Calculated properties

LaCoPb2Si [Fmm2]
functional: r²SCAN
bulk modulus B: 76 GPa